Simulation summary

Fe6GaTa (No. 123), [001] axis strained uniaxially by -3% by PBEsol → DOS within ~0.2 eV of E_F 0.909 states/eV per atom, spin polarization around the Fermi energy -43.80 %, max. atomic spin moment m_s 2.100 μB, strain energy 4.473 meV/atom, tension-positive uniaxial stress -3.131 GPa